Simulation summary

Formula, Case, Method, Remark, Shortest bond from adsorbate Ti to surface F [Å], Largest change in Ti-N bond length on adsorption [Å], Largest change in C-N bond length on adsorption [Å]
"Ti(NMe2)4 adsorbed on fluorinated anatase TiO2(101), with 5.2 terminal F and 5.2 bridging F per nm²", "adsorbed as the whole molecule, 0.86 per square nanometre", r²SCAN+rVV10, "the gap nearly closes, so it's sensitive to the cell and method", 2.11, 0.116, -0.010